Simulation summary

GGA-PBEsol gives V₂Mo₃ [R3̄m, no. 166] a room-temperature resistivity of 7 μΩ cm. r²SCAN predicts that LaHfAs2 [R-3m] has a resistivity–mean free path product in the basal plane of 16.95 10⁻¹⁶ Ω m² and a ρ_0 × λ (∥ c) of 18.18 10⁻¹⁶ Ω m².